Calculated properties

ordered Cd₀.₅Hg₀.₅Se₀.₂₅S₀.₅Te₀.₂₅ [No. 6], [010] axis strained uniaxially by -1% / GGA-PBEsol / lowest Γ-point phonon frequency excluding acoustic modes (imaginary reported as negative) 16.08 1/cm
HfMoO₆W [No. 149] / HISS / volume 11.3 Å³/atom
Ag₂SbSc [No. 123] / rev-vdW-DF2 (remark: doubtful: it includes the strain energy of another functional's geometry) / ΔEf -0.38 eV per atom
CaClI [No. 12], [001] axis strained uniaxially by +1.5% / SCAN / computed band gap 4.63 eV
CdMgO₆Zn₄ [No. 25] / GGA-PBEsol (remark: doubtful) / static dielectric constant κ 10.5
HfZr3C4 [Pm-3m] / r2SCAN+rVV10 (remark: doubtful: it includes the strain energy of another functional's geometry) / mixing enthalpy with respect to Fm3̄m ZrC and Fm3̄m HfC 4.442 meV/atom
FeMn₂V₃ [No. 123] / MACE-MPA-0 (machine-learned potential) / lowest Γ-point phonon frequency excluding acoustic modes (imaginary reported as negative) 119.7 1/cm
L12 Rh₃Ta, +2.4% strain along the [001] axis, no transverse cell relaxation / HSE / computed band gap 0.00 eV
SrCuH3 [Cmc21], at 2.5 GPa / GGA-PBEsol (remark: without LO-TO splitting) / highest Γ-point phonon frequency 1588 1/cm
MgAuCu2 [I-4m2] / PET-OMAD-S (machine-learned potential) / B0 117 GPa
Co₂Ni₂Ru [No. 166], +0.8% equibiaxial strain in (0001) / HISS / net magnetic moment μ 1.46 μB per atom
F₂Fe₂OPb₂S₂ [No. 139], P = 2 GPa / HSE / volume 16.4 Å³/atom
BaIrRhSi₂ [No. 119] / r²SCAN / volume 20.6 Å³/atom
tetragonal KN3 [I4/mcm] / GGA-PBEsol / lowest Γ-point phonon frequency excluding acoustic modes (imaginary reported as negative) 93.15 1/cm / ⟨ε∞⟩ 2.602 / long-wavelength refractive index n∞ averaged over polarisation directions 1.613 / refractive index difference ne − no -0.238; vs experiment: electronic permittivity = 2.3, size of the birefringence = 0.14 (at 589 nm, approximate value)
AsPd₅Sc [No. 123] / SevenNet-l3i5 (machine-learned potential) / lowest Γ-point phonon frequency excluding acoustic modes (imaginary reported as negative) 90.99 1/cm
ordered YSi₀.₇₅Ge₁.₂₅ [No. 5] / HSE / B0 80 GPa
Ag₅F₈In [No. 82] / vdW-DF2 / volume 15.0 Å³/atom
MgPd₃Sc₂ [No. 123], +3.6% strain along the [110] axis, no transverse cell relaxation / GGA-PBEsol / lowest Γ-point phonon frequency excluding acoustic modes (imaginary reported as negative) 73.43 1/cm
BeCd₂Hg₂Te₅ [No. 1] / GGA-PBEsol / ΔEf -0.27 eV per atom
Al₂Hf₃Mo [No. 164] / MACE-MPA-0 (machine-learned potential) / B0 157 GPa
CsFH [No. 12], P = 4.5 GPa / HSE / computed smallest valence-to-conduction band gap at the same k-point 7.375 eV
In₃PtSn₈ [No. 221] / HSE (remark: doubtful) / N(E) within ~0.4 eV of EF 0.326 states/eV per atom
ordered In₀.₂₅Ga₀.₅Al₀.₂₅Sb [No. 121] / r²SCAN / lowest Γ-point phonon frequency excluding acoustic modes (imaginary reported as negative) 53.90 1/cm
Na₅PS [No. 123] / SevenNet-l3i5 (machine-learned potential) / lowest Γ-point phonon frequency excluding acoustic modes (imaginary reported as negative) 81.18 1/cm
ordered Cd₀.₂₅Hg₀.₇₅S [No. 215] / r²SCAN / ΔEf -0.38 eV per atom
GaSiSr [No. 187] / HSE / volume 24.0 Å³/atom
CN₃Ti₄ [No. 139] / r²SCAN / intrinsic resistivity at 300 K 15.9 micro-ohm cm
CsCuC2 [P42/mmc] / HSE / volume 28.8 Å³/atom
Ag₂BGaSe₄ [No. 82] / HSE / computed smallest valence-to-conduction band gap at the same k-point 1.936 eV
Al₂SSe₂ [No. 9], +2% equibiaxial strain in (010) / HSE / computed band gap 3.42 eV
AlZr₃ [No. 187], lattice fixed to that of MgZr₃ / HISS+SOC / N(E) within ~0.2 eV of EF 0.697 states/eV per atom / mean Fermi velocity ⟨vF⟩ 3.823 10⁵ m/s
AlInMgTe₄ [No. 82], [100] axis strained uniaxially by -1% / r²SCAN / static dielectric constant κ 9.5